Simulation summary

| compound | symmetry | case | method | result |
|---|---|---|---|---|
| SnZnRb2S4 | I-4, no. 82 | (101) surface plane | r²SCAN | E_surf 0.39 J/m2 |
| PdNb2Ta | Cmmm, no. 65 | (112) surface plane | r²SCAN | vacuum work function 4.52 eV |
| SnPd2As | P2_1/c, no. 14 | - | r²SCAN | ρ 9.17 g/cc; E_hull (compound itself excluded from the hull) 47 meV per atom; cohesive energy 3.99 eV per atom; density of states at the Fermi energy 0.39 per eV per atom |
| AlCsTe2 | I4/mcm, no. 140 | (301) surface plane | r2SCAN+rVV10 | E_surf 0.32 J/m2 |